isolated system of one neutral palladium atom and one neutral iodine atom, energies in the center-of-mass system, collision at zero impact parameter, lowest state found by scalar-relativistic r²SCAN (remark: not checked against measurements) → minimum internuclear distance at a collision energy of 1000 eV 0.721 Å, minimum internuclear distance at a collision energy of 3000 eV 0.521 Å
isolated system of one neutral helium atom and one neutral bromine atom, energies in the center-of-mass system, collision at zero impact parameter, lowest state found by scalar-relativistic LDA (remark: not checked against measurements) → minimum internuclear distance at a collision energy of 1 eV 1.710 Å, minimum internuclear distance at a collision energy of 3 eV 1.443 Å, minimum internuclear distance at a collision energy of 10 eV 1.127 Å, minimum internuclear distance at a collision energy of 30 eV 0.850 Å, minimum internuclear distance at a collision energy of 100 eV 0.605 Å, minimum internuclear distance at a collision energy of 300 eV 0.4047 Å
isolated system of one neutral bromine atom and one neutral mercury atom, energies in the center-of-mass system, collision at zero impact parameter, lowest state found by scalar-relativistic ωB97M-V (remark: not checked against measurements) → minimum internuclear distance at a collision energy of 1000 eV 0.705 Å, minimum internuclear distance at a collision energy of 3000 eV 0.515 Å
isolated system of one neutral bromine atom and one neutral rubidium atom, energies in the center-of-mass system, collision at zero impact parameter, lowest state found by scalar-relativistic PBE0 (remark: not checked against measurements) → minimum internuclear distance at a collision energy of 1000 eV 0.622 Å, minimum internuclear distance at a collision energy of 3000 eV 0.4383 Å
isolated system of one neutral boron atom and one neutral tantalum atom, energies in the center-of-mass system, collision at zero impact parameter, lowest state found by scalar-relativistic CCSD(T) (remark: not checked against measurements) → minimum internuclear distance at a collision energy of 1000 eV 0.4135 Å, minimum internuclear distance at a collision energy of 3000 eV 0.2695 Å
isolated system of one neutral magnesium atom and one neutral zirconium atom, energies in the center-of-mass system, collision at zero impact parameter, lowest state found by scalar-relativistic Hartree-Fock (remark: not checked against measurements) → minimum internuclear distance at a collision energy of 1000 eV 0.4989 Å, minimum internuclear distance at a collision energy of 3000 eV 0.3256 Å
an isolated pair of neutral B and Mg atoms, lowest electronic state found, head-on collision, by centre-of-mass energy by scalar-relativistic r²SCAN (remark: not checked against measurements) → minimum internuclear distance at a collision energy of 1 eV 1.684 Å, minimum internuclear distance at a collision energy of 3 eV 1.520 Å, minimum internuclear distance at a collision energy of 10 eV 1.246 Å, minimum internuclear distance at a collision energy of 30 eV 0.913 Å, minimum internuclear distance at a collision energy of 100 eV 0.624 Å, minimum internuclear distance at a collision energy of 300 eV 0.4292 Å
an isolated pair of neutral Cl and Cr atoms, lowest electronic state found, head-on collision, by centre-of-mass energy by scalar-relativistic LDA (remark: not checked against measurements) → minimum internuclear distance at a collision energy of 1 eV 1.574 Å, minimum internuclear distance at a collision energy of 3 eV 1.515 Å, minimum internuclear distance at a collision energy of 10 eV 1.374 Å, minimum internuclear distance at a collision energy of 30 eV 1.169 Å, minimum internuclear distance at a collision energy of 100 eV 0.905 Å, minimum internuclear distance at a collision energy of 300 eV 0.696 Å
an isolated pair of neutral Co and Sb atoms, lowest electronic state found, head-on collision, by centre-of-mass energy by scalar-relativistic Hartree-Fock (remark: not checked against measurements) → minimum internuclear distance at a collision energy of 3 eV 2.030 Å, minimum internuclear distance at a collision energy of 10 eV 1.707 Å, minimum internuclear distance at a collision energy of 30 eV 1.413 Å, minimum internuclear distance at a collision energy of 100 eV 1.118 Å, minimum internuclear distance at a collision energy of 300 eV 0.866 Å, minimum internuclear distance at a collision energy of 1000 eV 0.620 Å
an isolated pair of neutral Y and Nb atoms, lowest electronic state found, head-on collision, by centre-of-mass energy by scalar-relativistic r²SCAN (remark: not checked against measurements) → minimum internuclear distance at a collision energy of 1 eV 1.853 Å, minimum internuclear distance at a collision energy of 3 eV 1.761 Å, minimum internuclear distance at a collision energy of 10 eV 1.605 Å, minimum internuclear distance at a collision energy of 30 eV 1.406 Å, minimum internuclear distance at a collision energy of 100 eV 1.149 Å, minimum internuclear distance at a collision energy of 300 eV 0.908 Å
isolated system of one neutral iridium atom and one neutral platinum atom, energies in the center-of-mass system, collision at zero impact parameter, lowest state found by scalar-relativistic CCSD(T) (remark: not checked against measurements; lacks spin-orbit coupling, which matters here; less sure, as one determinant describes the pair poorly) → minimum internuclear distance at a collision energy of 1 eV 1.860 Å
an isolated pair of neutral Nb and Pd atoms, lowest electronic state found, head-on collision, by centre-of-mass energy by scalar-relativistic ωB97M-V (remark: not checked against measurements) → minimum internuclear distance at a collision energy of 1 eV 1.842 Å, minimum internuclear distance at a collision energy of 3 eV 1.744 Å, minimum internuclear distance at a collision energy of 10 eV 1.573 Å, minimum internuclear distance at a collision energy of 30 eV 1.375 Å, minimum internuclear distance at a collision energy of 100 eV 1.133 Å, minimum internuclear distance at a collision energy of 300 eV 0.912 Å